Q: What does r²SCAN+rVV10//rev-vdW-DF2 give for an adlayer of atomic H on Si-terminated ZrSi2(021) (axes c < a < b) (0.92 nm² cell) (remark: not checked against measurements; at best metastable in rev-vdW-DF2)?
A: The ΔEf per adsorbate at 21.8 nm^-2 vs. H₂(g), mean is -0.12 eV.

Task: estimate the r2SCAN meta-GGA result for an extra Pb atom in amorphous fluorosilicate glass (SiOF) with 7% F (q = +1, midgap Fermi level, mean over the most stable site in each supercell) (remark: not checked against measurements; the glass is a bond-switching model).
Answer: insertion energy relative to bulk Pb 1.54 eV and formation energy with μ_Pb set to the energy of an isolated Pb atom -1.27 eV

Task: estimate the RPBE//rev-vdW-DF2 result for the reaction CH3Cl* → CH3* + Cl* on Si-terminated C54-TiSi2(111) (remark: the reactant is unbound in this method, so this means little).
Answer: Ea from the adsorbed reactant 0.91 eV

Task: estimate the r2SCAN meta-GGA result for an O atom (bonded to 2 In and 2 Zn; 2.74 Å from the defect) at interstitial H (charge +1; as a hydroxyl; nearest metals Zn at 2.3 Å, In at 2.6 Å, In at 2.6 Å, Zn at 2.6 Å and In at 2.9 Å) in In-Zn-O in the amorphous phase (In:Zn at. ratio 2:1) (remark: such values missed their lab check; a learned potential made the glass).
Answer: nuclear quadrupole coupling constant C_Q of ¹⁷O 1.46 MHz and asymmetry parameter η of the electric field gradient tensor 0.85

Q: What does r2SCAN meta-GGA give for interstitial H in wurtzite AlN in P63mc (charge +1)?
A: The Bader atomic charge at a single Al site (distance to defect centre: 3.3 Å) is 2.40 e, the Bader atomic charge at a single N site (distance to defect centre: 4.1 Å) is -2.44 e and the average net Bader charge of 3 aluminum atoms at a distance of 4.2 Å from the defect centre is 2.39 e.

Task: estimate the optB88-vdW//rev-vdW-DF2 result for BHBr₂ on the (111) surface of molybdenum (remark: the same calculation in rev-vdW-DF2 missed its lab check on binding energies).
Answer: G_ads (harmonic), 10 Pa, 200 °C -1.64 eV, G_ads (harmonic), 10 Pa, 300 °C -1.38 eV and G_ads (harmonic), 10 Pa, 400 °C -1.13 eV

Task: estimate the r²SCAN on HSE06 geometries result for Fe on Ga's site next to a vacancy of Ga in wurtzite GaN in P63mc (charge -3, spin 5/2, about C1 symmetry, nucleus: Fe with 4 N at 1.83 to 2.03 Å, part of the defect and with the most spin) (remark: transition-metal guests' couplings missed their lab check; the orbital term is left out, and may be large).
Answer: A_iso(⁵⁷Fe) -8.38 MHz and axial component T of the ⁵⁷Fe hyperfine tensor (A∥ = a_iso + 2T) 0.51 MHz

Task: estimate the rev-vdW-DF2//r²SCAN+rVV10 result for the reaction NMe3 → C3H8N* + H* (by C-H scission; NMe3 = trimethylamine) on bare W(110) (1.13 nm² cell) (remark: r2SCAN+rVV10 missed its lab check on barriers).
Answer: Ea from the adsorbed state 0.57 eV and ETS relative to the separated reactants -0.66 eV

Q: What does HSE06 on r²SCAN+rVV10 geometries give for an isolated slab with 8 metal-atom layers built from bulk ferroelectric Pca21 HfO₂ in the (110) orientation (polar c axis, 1 NH substituting for O per face in a 36 Å² surface cell) (remark: not checked against measurements; sensitive to the arrangement of H)?
A: The magnitude of the vacuum-level offset between the two faces is 0.01 eV and the ionization energy shift with respect to the bare film (referenced to the bulk band edge, average of both faces) is -0.11 eV.

Q: What does harmonic transition-state theory on RPBE//rev-vdW-DF2 give for the surface reaction SiF₂_ads → SiF_ads + F_ads on NiSi(111), Ni/Si termination (remark: the surface itself rearranges; no saddle, as the path falls straight to the products)?
A: The log10 k_fwd (s⁻¹) at 200 °C is 5.8, the log10 k_fwd (s⁻¹) at 300 °C is 6.9, the log10 k_fwd (s⁻¹) at 400 °C is 7.7, the log10 of the backward rate constant in site⁻¹ s⁻¹ at 300 °C and unit coverages is 2.0 and the log10 of the reaction probability per incident gas molecule at 300 °C is 0.0.

Q: What does r2SCAN meta-GGA give for a Zn atom (bonded to 4 O; 3.35 Å from the defect) at an O vacancy holding one H (charge -1; as H on metal; the missing O was bonded to 4 Zn; nearest metals Zn at 1.4 Å, Zn at 1.6 Å, Zn at 1.8 Å, Zn at 2.2 Å and Zn at 3.6 Å) in Ga-Zn-O in the amorphous phase (Ga:Zn at. ratio 1:5) (remark: not checked against measurements; a learned potential made the glass; metals trap two of the electrons, and in HSE06 such forms are almost never as stable as charge +1; without the cell's charged background, about 0.2 eV higher per unit of positive charge; with the core hole its sign may differ)?
A: The Zn 1s BE shift (initial state only) vs. mean Zn BE of the defect-free film is -0.06 eV and the ΔEB(Zn 1s, initial state) with respect to the same site in the defect-free cell is 0.03 eV.

Q: What does ωB97M-V/SMD//B3LYP-D4 with 12 explicit outer waters give for aqueous-phase [Ru(C₆H₄O₂)(H₂O)₄] (octahedral, singlet, ligand bound by 2 phenolic O; ligand, in any protonation state: catecholate)?
A: The total charge on the outer waters from IAO population analysis is 0.01 e.

Task: estimate the scalar-relativistic r²SCAN result for an isolated pair of neutral O and Cd atoms (lowest electronic state found, positive if the Cd end is positive).
Answer: dipole moment at R = 1.1 Å 0.14 D, dipole moment at R = 1.2 Å 1.25 D, dipole moment at R = 1.3 Å 2.34 D, dipole moment at R = 1.4 Å 3.32 D, dipole moment at R = 1.5 Å 4.14 D and dipole moment at R = 1.6 Å 4.79 D

Task: estimate the HSE06-D3(BJ)//r²SCAN+rVV10 result for the reaction [CHO2]* + Ru(EtCp)2 → EtCp* + [CHO2]Ru(EtCp) (Ru(EtCp)2 = bis(ethylcyclopentadienyl)ruthenium) at a full inhibitor layer of HCOOH (bound by HCOOH + NH2* → CHO2* + NH3; 4.3 per nm²) on a-Si₃N₄ with an areal density of 4.3 per nm² for NH₂ and 4.3 per nm² for NH (supercell area of 1.16 nm²) (remark: not checked against measurements; its edge-sharing tetrahedra may be unusually reactive; one patch of a glass that a learned potential made; the slab has a lower form).
Answer: reaction energy to the adsorbed products, relative to the separated reactants 2.33 eV and reaction energy from the separated reactants to the separated products 3.16 eV

Task: estimate the scalar-relativistic r²SCAN result for an isolated neutral Ca–Mn atom pair (pair energy minus the sum of the isolated-atom energies, lowest state found) (remark: not checked against measurements).
Answer: interaction potential at an internuclear distance of 0.5 Å 962.5 eV, interaction potential at an internuclear distance of 0.6 Å 532.8 eV, interaction potential at an internuclear distance of 0.7 Å 289.0 eV, interaction potential at an internuclear distance of 0.8 Å 166.9 eV, interaction potential at an internuclear distance of 0.9 Å 103.2 eV and interaction potential at an internuclear distance of 1 Å 64.87 eV

Q: What does HSE06 + one-dimensional multiphonon theory give for a defect pair of substitutional Au and substitutional In (Au_Si–In_Si) in c-silicon (μ_tot(q = -1) = 1 μB, μ_tot(q = -2) = 0 μB) (remark: such values missed their lab check badly, and real capture can be far faster)?
A: The electron trapping cross-section at 300 K, direct multiphonon mechanism, trap charge -1 before capture is 1.7e-17 cm², the electron trapping cross-section at 150 K, direct multiphonon mechanism, trap charge -1 before capture is 6.4e-18 cm², the electron trapping cross-section at 450 K, direct multiphonon mechanism, trap charge -1 before capture is 2.4e-17 cm², the electron capture coefficient Cn at 300 K by direct multiphonon capture, initial charge state -1 is 3.6e-10 cm³/s and the activation energy of the electron capture cross-section near 300 K, charge state -1 is 0.03 eV.

Q: What does r²SCAN with a full core hole give for an O atom (neighbours Ga at 1.85 Å (which has 4 O), Zn at 1.92 Å (4 O), In at 2.14 Å (5 O), Zn at 2.42 Å (3 O); 2.54 Å from the defect) at an O vacancy (charge 0; the missing O was bonded to 1 Ga and 2 Zn; nearest metals Zn at 1.7 Å, Ga at 1.9 Å, Zn at 2.5 Å, Zn at 3.3 Å and Ga at 3.8 Å) in low-density non-crystalline InGaZnO₄ (mass density 5.53 g/cm³) (smeared by 1 eV, energy axis anchored to the peak position measured for ZnO) (remark: not checked against measurements; a learned potential made the glass; it may ionize in a larger cell)?
A: The oxygen K-edge photoabsorption cross section at peak 1 of 4 is 1.10 Mb, the O K-edge absorption cross section at the 2nd of 4 peaks is 1.11 Mb, the photoabsorption cross-section σ at the 3rd of 4 O K-edge peaks is 0.65 Mb and the photoabsorption cross-section σ at O K-edge peak 4 of 4 is 0.43 Mb.

Task: estimate the rev-vdW-DF2//r²SCAN+rVV10 result for the removal of one surface atom as CuF2(g) on F/Cu(111) with 13.7 F atoms nm⁻² adsorbed on the originally clean surface (cell area 0.66 nm²) (remark: not checked against measurements; a rebuilt layer, which a real surface needn't reach; an upper bound).
Answer: lowest-energy removal cost among the sites examined, any ligands taken off the surface 2.86 eV

Task: estimate the rev-vdW-DF2 result for *CH₃N(C)CHCN(CH)CH₃ → *CH₃N(C)CHCN(C)CH₃ + *H over Co(0001).
Answer: d(C–H) at the transition state for the bond being cleaved 1.59 Å, modulus of the imaginary harmonic frequency of the transition structure on a rigid slab 724 cm-1, net Bader charge of the adsorbate at the transition state -0.96 e and ZPE correction to the forward barrier -0.13 eV

Task: estimate the ωB97M-V//r²SCAN+rVV10 result for [AlMe2(OiPr)]2 adsorbed on hydroxylated α-Al2O3(0001), with 15.3 bridging OH per nm² (adsorbed as the whole molecule, 0.73 per square nanometre) (remark: not checked against measurements).
Answer: adsorption energy (negative if bound) -0.99 eV

Q: What does PBEsol on rescaled r²SCAN geometries give for an unsupported nanowire of diameter 0.48 nm with its axis along [0001], made of hexagonal vanadium disilicide in P6₂22, No. 180 (modeled as a periodic V₃Si₆ cell of 9 atoms) (remark: partly reconstructed from the ideal cut; functionals differ widely on its moments)?
A: The N(EF) is 0.883 states/(eV atom).

Task: estimate the a collision-limit estimate on CCSD(T)//PBE0-D3(BJ) result for the gas-phase reaction AlCl2(dmae) → AlCl2 + dmae (dmae: 2-dimethylaminoethoxo) (remark: not checked against measurements).
Answer: log10(k∞,max/s⁻¹) at 200 °C -46.8, log10(k∞,max/s⁻¹) at 300 °C -35.0 and log10(k∞,max/s⁻¹) at 400 °C -26.7

Q: What does rev-vdW-DF2//r²SCAN+rVV10 give for the reaction RuCp2 → C10H9Ru* + H* (by C-H scission, on the surface's metal atoms; RuCp2 = bis(cyclopentadienyl)ruthenium) at a full inhibitor layer of bis(dimethylamino)dimethylsilane (bound by SiMe2(NMe2)2 → SiC4H12N* + C2H6N*; 1.1 per nm²), less one molecule per cell, on clean TiN(100) surface (supercell area of 1.78 nm²) (remark: not checked against measurements; an unconfirmed saddle)?
A: The ETS relative to the separated reactants is 0.31 eV, the Ea from the adsorbed state is 1.00 eV and the change in transition-state energy due to the inhibitor (inhibited − uninhibited, most favorable site on each) is -0.52 eV.

Q: What does DD-PBE0 give for a substitutional chlorine impurity (Cl_O) in an amorphous oxide of In and Zn in the atomic ratio 5:1 (at an O site originally bonded to Zn at 2.04 Å, In at 2.27 Å, In at 2.32 Å, In at 2.43 Å, In at 2.53 Å) (remark: a learned potential made the glass; not checked against measurements; one site in one model)?
A: The (+1/-1) thermodynamic transition level below the conduction band edge is -0.86 eV.